{"formula": "amorphous In-Ga-Zn oxide (In:Ga:Zn = 10:1:1)", "case": "In atom (bonded to 5 O; 2.84 Å from the defect) at interstitial H (charge +1; as a hydroxyl; nearest metals Zn at 2.5 Å, In at 2.7 Å, In at 2.8 Å, In at 2.8 Å and In at 3.4 Å)", "xc": "r2SCAN meta-GGA", "remark": "such values missed their lab check, which had only other elements; a learned potential made the glass", "¹¹⁵In quadrupolar coupling constant C_Q [MHz]": -334, "EFG asymmetry parameter η": 0.43}
{"formula": "amorphous In-Ga-Zn oxide (In:Ga:Zn = 3:1:1)", "case": "In atom (with a share of the trapped electrons; neighbours O at 2.12, 2.19, 2.21, 2.27 and 2.34 Å; nearest metal In at 2.93 Å; 2.08 Å from the defect) at an O vacancy (charge 0; the missing O was bonded to 3 In and 1 Zn; nearest metals In at 2.0 Å, In at 2.1 Å, Zn at 2.5 Å, In at 2.7 Å and Zn at 2.9 Å)", "xc": "LAK on r²SCAN geometries", "remark": "such values missed their lab check, which had only other elements; a learned potential made the glass; it may ionize in a larger cell", "¹¹⁵In quadrupolar coupling constant C_Q [MHz]": -151, "EFG asymmetry parameter η": 0.11}